| Compound | Space group | Method | Result |
|---|---|---|---|
| Y3AuGa12 | P4/mmm | DFT (r2SCAN) | electrons per atom (filled shells, Ga 4p) 1.9; band centre from the Fermi level (filled shells, Ga 4p) -3.61 eV |
| BaSrLa4O8 | Pmc21 | DFT (r2SCAN) | electrons per atom (filled shells, Ba 5p) 5.9; band centre from the valence band top (filled shells, Ba 5p) -10.90 eV; electrons per atom (filled shells, La 5d) 1.2; band centre from the valence band top (filled shells, La 5d) -1.71 eV; electrons per atom (filled shells, La 4f) 0.2; band centre from the valence band top (filled shells, La 4f) -0.85 eV |
| YbNi4Tl | F-43m | DFT (r2SCAN) | magnetisation 0.12 T; spin polarisation at Fermi level -45 % |
| CaPdCu4 | F-43m | DFT (r2SCAN) | field gradient Vzz (Ca) 0.00 ×10²¹ V/m²; field gradient Vzz (Pd) 0.00 ×10²¹ V/m²; field gradient Vzz (Cu) -3.72 ×10²¹ V/m²; field gradient's asymmetry (Cu) 0.00; quadrupole coupling size (Cu) 19.8 MHz; highest NQR line (Cu) 9.88 MHz |
| Ru4Rh4Pt | I4/mmm | DFT (r2SCAN) | interband ε2 (3 eV) 20; interband ε2 (5 eV) 4.5 |
| AgCuFeO4 | C2/m | r2SCAN+U | elastic constant (C46) 12.1 GPa |
| BaAg2U2S7 | I4/mmm | r2SCAN+rVV10 | formation energy -1.4 eV per atom |
| CoGeIrO6 | P-31c | r2SCAN+U | quadrupole coupling size (Ge) 9.65 MHz; highest NQR line (Ge) 1.57 MHz; field gradient Vzz (O) -6.76 ×10²¹ V/m²; field gradient's asymmetry (O) 0.57; quadrupole coupling size (O) 4.18 MHz; highest NQR line (O) 1.19 MHz |
| CaMnZnP | P4/nmm | DFT (r2SCAN) | volume 20 Å³ per atom |
| Mg2MnAu8 | C2/m | DFT (r2SCAN) | plasma frequency 5.91 eV; rms Fermi velocity 9.22 ×10⁵ m/s; resistivity times mean free path 13.9 ×10⁻¹⁶ Ω m²; lowest plasma frequency 5.49 eV; highest plasma frequency 6.14 eV; resistivity times mean free path along best axis 13.2 ×10⁻¹⁶ Ω m² |
| InVI2F | P4/mmm | r2SCAN+U+rVV10 shifted to the HSE06 gap | calculated onset above band gap 1.07 eV; onset of direct absorption at 10 per μm 2.85 eV; direct absorption at 589 nm 1.3 per μm; efficiency of an ideal solar cell 0.5 μm thick by direct absorption 9.0 % |
| Ca2MgIn3 | Fmmm | DFT (r2SCAN) | mean Bader charge (Ca) 1.32 e; mean Bader charge (Mg) 1.22 e; mean Bader charge (In) -1.29 e |